Computed values

With LAK on r2SCAN geometries, we obtain for an H atom (neighbours Ga at 1.58 Å (which has 3 O), Zn at 2.04 Å (3 O); nearest O at 2.35 and 2.63 Å) at interstitial H (charge -1; as H on metal; nearest metals Ga at 1.6 Å, Zn at 2.0 Å, Ga at 2.7 Å, Ga at 2.8 Å and Zn at 3.0 Å) in InGaZnO₄ quenched into the amorphous state at 3 K ps⁻¹ (remark: such values missed their lab check, which had only other elements; a learned potential made the glass; usually not the lowest form at this charge) a ²H quadrupole coupling constant C_Q of 0.082 MHz and an EFG asymmetry parameter η of 0.09.